First-principles data

IrPtSi4 (Fddd), substitutional Sb on the Si site, 1/16 substitution
functional: r²SCAN
substitution energy: 1.4 eV

Ir2AuZn3 (Cmmm), neutral Zn-on-Ir antisite defect, supercell size: 24 atoms
functional: r²SCAN
remark: doubtful: the result may have an error that comes from the set-up or the analysis
mean outward relaxation of the nearest neighbours around the defect: 0.004 Å

MgPb3Sn2Se6 (P3m1), neutral Sn vacancy (site 1 of 2), supercell size: 36 atoms
functional: r²SCAN
mean outward relaxation of the nearest neighbours around the defect: 0.077 Å
largest displacement of a host atom: 0.144 Å

Zr2Ti3Ir (R-3m), substitutional W on the Ti site, 1/12 substitution
functional: r2SCAN+SOC
remark: doubtful: it includes the strain energy of another functional's geometry
substitution energy: 0.3 eV

Zn7S2Te5 (R3m), neutral Zn vacancy (site 6 of 7), 42-atom cell
functional: r²SCAN
mean outward relaxation of the nearest neighbours around the defect: -0.152 Å
largest displacement of a host atom: 0.198 Å

PdCu5Zn6 (Cmmm), (010) surface, 11.4 Å film
functional: HSE
computed bandgap: 0.0 eV

MnNi3Zn2 (P-3m1), (10-10)-oriented surface, 7.0 Å thick layer
functional: r²SCAN
E_vac − EF: 4.4 eV

TaIrAl (P-62m)
functional: GGA-PBEsol
average DOS within approximately ±0.4 eV of the Fermi level: 0.423 states/eV per atom